| formula | space group | system | theory | result |
|---|---|---|---|---|
| In3Al4P7 | No. 160 | +3.6% [1-100] uniaxial strain, lateral dimensions fixed | PBEsol+D3(BJ) | energy relative to the unstrained cell 12.16 meV/atom; uniaxial stress, positive in tension 4.771 GPa |
| RbPbIrH6 | No. 216 | - | PBEsol | lowest optical phonon at the zone centre (negative if imaginary) 39.76 cm⁻¹; mean electronic relative permittivity 5.548; long-wavelength refractive index (mean over directions) 2.356; birefringence (extraordinary less ordinary index) 0.000 |